rev-vdW-DF2 predicts that the band of the O-H stretch of hydrogen-bonded OH bonded to two Hf (one mode per cell) at the reacting site before the step OH* + MeSO3H → O3SMe* + H2O on hydroxylated (-111) surface of monoclinic HfO$_2$ with 2.3 terminal OH/nm² and 2.3 bridging OH/nm² (A$_{cell}$ = 1.3 nm²) (remark: not checked against measurements) has an integrated IR absorption intensity per cell, polarised along the surface normal of 38 km/mol.

PW6B95-D3(BJ)//ωB97X-D3(BJ) gives the gas-phase ligand exchange WH2Cp2 + Al(N(CH3)2)3 → WH(N(CH3)2)Cp2 + AlH(N(CH3)2)2 (remark: not checked against measurements) an enthalpy of reaction at 298 K of 103.2 kJ/mol.